{"compound": "Ge2MnTe4", "system": "isolated sheet", "method": "GGA-PBEsol", "remark": "doubtful", "work function [eV]": 4.1}
{"compound": "TiS2 (titanium(IV) sulfide)", "system": "isolated sheet", "method": "rev-vdW-DF2", "remark": "doubtful", "work function [eV]": 5.9}
{"compound": "Ga2Se2Te", "system": "isolated sheet", "method": "LDA", "remark": "doubtful", "work function [eV]": 5.1}
{"compound": "VHfSe4", "system": "isolated sheet, -0.5% uniaxial strain along a shortest lattice vector", "method": "GGA-PBEsol", "work function [eV]": 5.3}
{"compound": "ReSeTe", "system": "isolated sheet", "method": "r²SCAN", "remark": "doubtful", "work function [eV]": 3.7}
{"compound": "Nb2SSe3", "system": "isolated sheet", "method": "GGA-PBEsol", "work function [eV]": 5.7}
{"compound": "WNbTe4", "system": "isolated sheet, +1% biaxial strain in its plane", "method": "GGA-PBE", "work function [eV]": 4.9}
{"compound": "CuAlAsI", "system": "sheet, +1.2% biaxial strain in its plane", "method": "PBE+D3(BJ)", "remark": "doubtful", "work function [eV]": 4.2}
{"compound": "CrSe2 (chromium diselenide)", "system": "isolated sheet", "method": "GGA-PBEsol", "remark": "not the ground state", "work function [eV]": 5.4}
{"compound": "NbSSe", "system": "isolated sheet, +0.5% biaxial strain in its plane", "method": "GGA-PBEsol", "remark": "doubtful", "work function [eV]": 5.7}
{"compound": "WTe2", "system": "sheet", "method": "GGA-PBE", "work function [eV]": 4.4}
{"compound": "Re2S3Se", "system": "isolated sheet", "method": "MS2", "remark": "doubtful", "work function [eV]": 4.8}
{"compound": "TaHfSe2Te2", "system": "isolated sheet, +2% uniaxial strain along a shortest lattice vector", "method": "GGA-PBE", "remark": "doubtful", "work function [eV]": 4.4}
{"compound": "SrZrTe6", "system": "sheet", "method": "GGA-PBE", "remark": "doubtful", "work function [eV]": 4.2}
{"compound": "NbSe2 (niobium diselenide)", "system": "isolated sheet", "method": "GGA-PBE", "work function [eV]": 5.5}
{"compound": "TiBr3", "system": "sheet", "method": "GGA-PBE", "work function [eV]": 4.8}
{"compound": "TiSe2", "system": "sheet, +1.5% biaxial strain in its plane", "method": "GGA-PBEsol", "work function [eV]": 5.4}
{"compound": "TaVNb2S8", "system": "sheet, +2.4% biaxial strain in its plane", "method": "GGA-PBE", "work function [eV]": 5.5}
{"compound": "SnSeTe", "system": "isolated sheet", "method": "LDA", "remark": "doubtful", "work function [eV]": 5.2}
{"compound": "SnHfSe4", "system": "isolated sheet, +1% biaxial strain in its plane", "method": "HSEsol", "work function [eV]": 6.4}
{"compound": "MoTe2 (molybdenum ditelluride)", "system": "isolated sheet, +1.5% uniaxial strain in its plane, at right angles to a shortest lattice vector, other dimensions held", "method": "LDA", "work function [eV]": 4.7}
{"compound": "NbHfSe4", "system": "isolated sheet", "method": "PBEsol+SOC", "work function [eV]": 5.0}
{"compound": "TiSSe", "system": "isolated sheet", "method": "HSE", "remark": "doubtful: this k-mesh is coarse for a metal", "work function [eV]": 5.2}
{"compound": "MnFeBr4", "system": "sheet", "method": "r²SCAN", "remark": "doubtful: the run may have ended in a false, metastable or unconverged electronic or spin state", "work function [eV]": 5.2}
{"compound": "SnZrSe4", "system": "isolated sheet, on the lattice of ZrSnS4", "method": "GGA-PBE", "work function [eV]": 5.6}
{"compound": "CoBr2 (cobalt dibromide)", "system": "isolated sheet", "method": "optB88-vdW", "work function [eV]": 5.9}
{"compound": "W4Te3S5", "system": "isolated sheet, -1.5% biaxial strain in its plane", "method": "GGA-PBEsol", "remark": "doubtful", "work function [eV]": 5.0}
{"compound": "Hf3S2Se2Te2", "system": "isolated sheet, -1% biaxial strain in its plane", "method": "r²SCAN", "work function [eV]": 4.9}
{"compound": "VHfSe2Te2", "system": "isolated sheet", "method": "r²SCAN", "remark": "doubtful", "work function [eV]": 5.5}
{"compound": "TiTe2 (titanium ditelluride)", "system": "isolated sheet", "method": "revPBE", "work function [eV]": 4.7}
{"compound": "VSnS4", "system": "sheet, -0.75% biaxial strain in its plane", "method": "LDA", "remark": "doubtful", "work function [eV]": 6.0}
{"compound": "V2Ta2Se3STe4", "system": "isolated sheet", "method": "GGA-PBE", "work function [eV]": 5.0}